Simulation summary

With rev-vdW-DF2//r2SCAN+rVV10, we obtain for the ligand transfer F* + CCl4 → Cl* + CFCl3, which hands Cl to a top Si atom (originally bonded to 3 O and 1 F) on α-cristobalite SiO2(101) with 4.9 F per nm² (1.63 nm² cell) (remark: r2SCAN+rVV10 missed its lab check on barriers; the saddle may be that of another motion) an E(TS) − E(adsorbed state) of 2.20 eV, an energy of the transition state relative to the isolated reactants of 1.91 eV, a reverse activation energy from the adsorbed products of 1.88 eV and a max_(i<j) (Ej − Ei) along the reaction path, including desorption of 2.20 eV.
Calculations on interstitial Ag in monoclinic HfO2 [P21/c] (charge +2, spin 1/2, about Ci symmetry, nucleus: O with 3 Hf at 2.03 to 2.14 Å, 4.74 Å from the atom with the most spin, mean of 2 alike) with HSE06 hybrid DFT yield a ¹⁷O Fermi contact term of -2.14 MHz, a uniaxial hyperfine constant b of the oxygen-17 nucleus (A∥ = a + 2b) of -1.33 MHz, a ¹⁷O NQCC of 0.73 MHz, a η_EFG of 0.80, an atomic spin population (Voronoi partitioning) of 0.008 electrons and a p-projected spin magnetization within the atom's PAW sphere of 0.006 electrons.
With RPBE//rev-vdW-DF2, we obtain for the reaction Ni(EtCp)2* → Ni(cyclo[C(CHCH3)CHCHCHCH])(EtCp)* + H* on Ni/Si-terminated NiSi(111) precovered with 2.6 N(CH3)2 per nm² (1.54 nm² surface supercell) (remark: any barrier to entering the layer is left out) a saddle-point energy with respect to the gaseous reactant of 1.72 eV.
Calculations on an isolated Ni adatom on strained Al(111) (in-plane εxx = εyy = −3%) with DFT (PBEsol) (remark: not checked against measurements) yield an Ea for hopping along the fast-diffusion direction of 0.084 eV and a surface exchange barrier of 0.473 eV.
With optB86b-vdW, we obtain for an untwisted (0°) bilayer of MgCl2 atop PtS2 under in-plane interlayer translation from AbC AbC to AbC BcA (registry given bottom first, anions in caps, strained to a shared lattice constant a) (remark: not checked against measurements; this method probably binds layers somewhat too strongly) an interlayer binding energy in AbC AbC stacking of 17.92 meV/Å², a barrier for layer sliding away from the AbC AbC registry of 13.53 meV per unit cell, an areal energy barrier to sliding, leaving the AbC AbC stacking configuration of 1.226 meV/Å² and a sliding barrier out of AbC BcA stacking of 11.18 meV per unit cell.
With harmonic transition-state theory on rev-vdW-DF2, we obtain for SiCl3CH3* dissociation into CH3* and SiCl3* on Co(0001) (remark: this method missed its lab check on barriers; the path may rise further; only an estimate, as no saddle converged; further bonds break past the saddle) a log10(kf/s⁻¹) at 200 °C of 1.4, a log10(kf/s⁻¹) at 300 °C of 3.1, a log10(kf/s⁻¹) at 400 °C of 4.3, a base-10 logarithm of the per-site reverse rate constant in s⁻¹ at 300 °C and unit coverages of -3.7 and a log10 of the fraction of gas-phase collisions with the surface that lead to reaction at 300 °C of -9.1.
Calculations on the product complex of the gas-phase ligand exchange Rh(acac)(cod) + SiH(CH3)3 → RhH(cod) + Si(CH3)3(OC(CH3)(CHC(CH3)(O))) (singlet; acac: acetylacetonate, cod: 1,5-cyclooctadiene) with ωB97M-V//ωB97X-D3(BJ) (remark: not checked against measurements) yield a ΔH(298 K) relative to separated reactants of 16.8 kJ mol⁻¹.
With rev-vdW-DF2, we obtain for the elementary step SiH2OH* → SiH2* + OH* over Mo/Si-terminated MoSi2(110) (tetragonal phase) (remark: not checked against measurements) a reaction energy with each species adsorbed separately of -0.07 eV.
With r2SCAN meta-GGA, we obtain for near-interface O vacancy in Al2SiO5/GaN(0001) (3.0 Å into the amorphous Al2SiO5 from interface 1, the Ga face, (0001), of GaN against Al2SiO5, total charge +1, reaction: H in the O vacancy → the vacancy + H on a nearby anion) (remark: one path at one site in one model; the products have a lower arrangement; not checked against measurements) an activation energy of the reverse reaction of 0.82 eV and an energy of reaction (final minus initial state) of 1.17 eV.
Calculations on the transition state of neutral hydrolysis of the Al-N bond in Al(OH)F(H2O)-NHAl(OH)2(H2O) (AlN cluster) in aqueous solution (3 further explicit waters, in pure water, hydrolysis; at this point: Al-N breaks) with ωB97M-V/SMD//B3LYP-D4 yield a Wiberg bond order between the central Al and the leaving N of 0.12, a q_IAO(central Al) of 1.53 e and an IAO charge on the leaving N of -1.07 e.
With HSE06 ΔSCF on r2SCAN+rVV10 geometries, we obtain for a B atom (in B2H6; bonded to 4 H) of reacted B2H6 (rearranged) on fluorinated wurtzite ZnO(10-10), with 11.9 F per nm² (coverage 0.75 per nm²) (remark: its lab check passed, but had no case like this; the surface is metastable, as it has a lower form; other products may be lower) a B 1s binding energy (referenced to the vacuum level of the adsorbate-free surface, calibrated to one measured line) of 194.84 eV.
With DD-PBE0 on r2SCAN+rVV10 geometries, we obtain for perovskite BaTiO3 with 2 K on the Ba site and 2 Nb on the Ti site in 8 formula units (SQS, no configurational averaging, zero stress, space group: Cm) (remark: not checked against measurements) a calculated bandgap energy of 3.51 eV.
With optB88-vdW//rev-vdW-DF2, we obtain for CHCC adsorbed on Al-terminated D023-ZrAl3(110) (remark: the same calculation in rev-vdW-DF2 missed its lab check) a ΔE_form (ref. CH4(g) and H2(g)) of 4.12 eV.
With r2SCAN+rVV10, we obtain for BeO with 41.7% cation-site Zn doping in the layered-hexagonal (h-BN-type) phase, layers held planar (fully relaxed, single Be28Zn20O48 SQS) (remark: not checked against measurements) a cell parameter a of 2.993 Å and a unit-cell dimension along the c axis of 4.686 Å.
With r2SCAN meta-GGA, we obtain for an O atom (bonded to 3 Ga; 2.48 Å from the defect) at an O vacancy holding two H (charge +2; as one H on metal and a hydroxyl; the missing O was bonded to 2 In and 2 Ga; nearest metals Ga at 2.0 Å, In at 2.3 Å, Ga at 2.3 Å, In at 3.0 Å and In at 3.3 Å) in indium gallium oxide (amorphous, 1 In per 1 Ga) (remark: such values missed their lab check; a learned potential made the glass) an electric quadrupole coupling constant C_Q of the O-17 nucleus of 5.89 MHz and a quadrupolar asymmetry of 0.21.
Calculations on the Ca_{Ga}–Al_{Ga} complex in hexagonal gallium(III) nitride (charge 0, spin 1/2, about C1 symmetry, nucleus: Ga with 4 N at 1.93 to 1.96 Å, 1.96 Å from the atom with the most spin) with HSE06 hybrid DFT yield an e²qQ/h for ⁶⁹Ga of 21.6 MHz, a η_EFG of 0.28, an atomic spin population (Voronoi partitioning) of -0.008 electrons, a l = 0 projected spin population in the atom's PAW sphere of -0.006 electrons, a p-projected spin magnetization within the atom's PAW sphere of -0.012 electrons and a d-projected spin magnetization within the atom's PAW sphere of 0.008 electrons.
With harmonic transition-state theory on r2SCAN+rVV10//rev-vdW-DF2, we obtain for CCNH* → CCN* + H* on Pt(111) (remark: the same calculation in rev-vdW-DF2 missed its lab check on barriers) a log10(kf/s⁻¹) at 200 °C of 2.7, a log10(kf/s⁻¹) at 300 °C of 4.6, a log10(kf/s⁻¹) at 400 °C of 5.8 and a base-10 logarithm of the per-site reverse rate constant in s⁻¹ at 300 °C and unit coverages of 2.6.
With HSE06 hybrid DFT, we obtain for Tc on Si's site in β-Si3N4 [P63/m] (net spin 2 μB at charge -5 and 1 μB at charge -6) (remark: an unsure charge correction) a mass-weighted structural difference ΔQ = (Σ mi ΔR_i²)^½ between charge states -5 and -6 of 1.36 amu^½ Å and a largest single-atom relaxation between charge states -5 and -6 of 0.09 Å.
Calculations on the reaction WO(C2H4)Cl3* → WOCl3* + C2H4* on W(110) with harmonic transition-state theory on rev-vdW-DF2 (remark: this method missed its lab check on barriers; only an estimate, as no saddle converged) yield a log10(kf/s⁻¹) at 200 °C of 3.9, a log10(kf/s⁻¹) at 300 °C of 5.6, a log10(kf/s⁻¹) at 400 °C of 6.7 and a base-10 logarithm of the per-site reverse rate constant in s⁻¹ at 300 °C and unit coverages of -1.8.
Calculations on Mn diffusion by exchange with a vacancy in hexagonal ZrB2 (zirconium diboride) [P6/mmm] (on the Zr sublattice, in a pair with one Zr vacancy) with optB86b-vdW on r2SCAN geometries (remark: not checked against measurements; may not be converged with the cell's size) yield a solute–vacancy binding energy (positive = attractive) of 0.02 eV.
Calculations on a surface Ti atom (bonded to 5 O, and to F of the adsorbate; 2.4 Å below the adsorbate-free surface's top heavy atom) beside reacted F2 (split into 2 × F (on Ti)) on chlorinated rutile TiO2(110), with 2.6 terminal Cl and 2.6 bridging Cl per nm² (θ = 0.87 nm⁻²) with HSE06 ΔSCF on r2SCAN+rVV10 geometries (remark: its lab check passed, but had no case like this; its calibration, in a metal, may not carry over; other products may be lower; less sure for a transition metal in a compound) yield a Ti 2p3/2 binding energy (referenced to the vacuum level of the adsorbate-free surface, calibrated to one measured line) of 464.58 eV.
Calculations on HCOOH* → CHOH* + O* on Ir(111) at a MeCp precoverage of 1.9 nm⁻² (1.61 nm² surface supercell) with harmonic transition-state theory on rev-vdW-DF2 (remark: this method missed its lab check on clean surfaces' barriers) yield a log10(kf/s⁻¹) at 200 °C of 4.2, a log10(kf/s⁻¹) at 300 °C of 5.6, a log10(kf/s⁻¹) at 400 °C of 6.5 and a base-10 logarithm of the per-site reverse rate constant in s⁻¹ at 300 °C and unit coverages of 7.2.
With HISS, we obtain for the Zn_{Si}–In_{Si} complex in diamond cubic silicon (total magnetic moment 1 μB for q = 0 and 0 μB for q = -1) (remark: such values missed their lab check) an emission bandwidth at 0 K for electron capture by a center of charge 0 of 0.15 eV and a full width at half maximum of the emission band at 0 K for hole capture at charge -1 of 0.05 eV.
Calculations on SiHCl3(ads) on NiSi2(111) (Si-term., 7.8 CO/nm² preadsorbed) (1.15 nm² surface supercell) with rev-vdW-DF2 (remark: this method missed its lab check on clean surfaces; the surface itself rearranges; the layer rearranges into a lower form than its reference; the layer is metastable) yield an adsorption energy E_ads (negative = bound) of -0.44 eV and an adsorption energy penalty vs. the clean surface (positive = weaker binding) of -0.04 eV.
With harmonic transition-state theory on RPBE//rev-vdW-DF2, we obtain for the elementary step cyclo[C(C(CH)(CH3))CHCHC(CH3)(O)CHCH]* -> cyclo[C(C(CH)(CH3))CCHC(CH3)(O)CHCH]* + H* on the Ru(10-11) surface a log10(kf/s⁻¹) at 200 °C of 10.2, a log10(kf/s⁻¹) at 300 °C of 10.7, a log10(kf/s⁻¹) at 400 °C of 11.1 and a base-10 logarithm of the per-site reverse rate constant in s⁻¹ at 300 °C and unit coverages of 6.3.
With HSE06 hybrid DFT, we obtain for Ca_Mo point defect in suspended monolayer 2H-MoS2 (remark: the spin is unsure; such sites, shapes and spins missed their lab check) a M_tot (spin only, q = 0) of 2 μ_B.
Calculations on the reaction Rh(acac)(cod)* → Rh(cyclo[CH2CH2CHCHCH2CHCHCH])(acac)* + H* on Rh(211) precovered with 7.9 NH per nm² (1.78 nm² cell, acac: acetylacetonate, cod: 1,5-cyclooctadiene) with optB88-vdW//rev-vdW-DF2 (remark: the same calculation in rev-vdW-DF2 missed its lab check on clean surfaces' barriers; the surface itself rearranges; the clean surface was searched harder than the layer; it binds differently on the clean surface) yield a transition-state energy relative to that on the clean surface, both referenced to the gas phase of 2.71 eV.
With r2SCAN meta-GGA, we obtain for a Zn atom (bonded to 4 O; 2.46 Å from the defect) at interstitial H (charge +1; as a hydroxyl; nearest metals Zn at 2.5 Å, Ga at 2.5 Å, Zn at 2.5 Å, Zn at 2.6 Å and Zn at 2.7 Å) in gallium zinc oxide (amorphous, 1 Ga per 5 Zn) (remark: such values missed their lab check; a learned potential made the glass) a C_Q(⁶⁷Zn) of 24.7 MHz and a quadrupolar asymmetry of 0.77.
Calculations on layered hexagonal (held flat) Al0.75Sc0.25N with Hf on 6.25% of the cation sites and compensating vacancies on 2.08% of the cation sites (clamped to the wurtzite phase's (0001) plane at -2% biaxial strain, one quasi-random Al32Sc12Hf3N48 cell) with DFT-LDA (remark: not checked against measurements) yield a cell parameter a of 3.193 Å and a unit-cell dimension along the c axis of 4.518 Å.
Calculations on the H_{i}–Te_{P} complex in zinc blende gallium(III) phosphide (charge +1, spin 1/2, about Cs symmetry, nucleus: P with 1 H at 1.50 Å and 4 Ga at 2.36 to 2.62 Å, 2.62 Å from the atom with the most spin) with HSE06 hybrid DFT (remark: this charge is never the stable one; the isotropic part lacks core polarization) yield a smallest-magnitude principal value of the ³¹P hyperfine tensor of 56.0 MHz, a middle principal phosphorus-31 HFC value by magnitude of 94.5 MHz and a ³¹P A-tensor principal component of greatest magnitude of 95.5 MHz.
With ωB97M(2) with measured sublimation enthalpies and rev-vdW-DF2's formation energy of the solid, we obtain for the reaction 5 Ti(N(CH3)2)4(g) + 9 SiH2I2(g) → Ti5Si3(s) + 6 SiHI3(g) + 20 CH3NCH2(g) + 16 H2(g) (remark: the same calculation in ωB97M-V missed its lab check) a ΔH_298K for the reaction of 22.13 eV.
With r2SCAN+rVV10, we obtain for layered hexagonal (held flat) GaN with Zn on 8.33% of the cation sites and Ti on 8.33% of the cation sites (clamped to the wurtzite phase's (0001) plane at +2% biaxial strain, one quasi-random Ga40Zn4Ti4N48 cell) a Ga effective coordination number of 3.3, a mean bond length of gallium atoms of 1.898 Å, a Zn effective coordination number of 3.1, a mean bond length of zinc atoms of 1.940 Å, a Ti effective coordination number of 3.9 and a mean bond length of titanium atoms of 1.932 Å.